First-principles data

At the DFT (PBEsol) level, neutral v$_{\mathrm{O}}$ (next to 1 Ga, 1 Sb and 1 Ta) in orthorhombic Ga$_{2}$O$_{8}$SbTa (Cmmm) (24-site supercell) shows a calculated largest eigenvalue gap in the neighborhood of the Fermi level of 1.492 eV and a calculated energy gap between occupied and unoccupied states of 1.492 eV.

According to BLYP, Ruddlesden-Popper Ba$_{2}$O$_{4}$Zr has a calculated largest eigenvalue gap in the neighborhood of the Fermi level of 3.115 eV and a calculated energy gap between occupied and unoccupied states of 3.115 eV.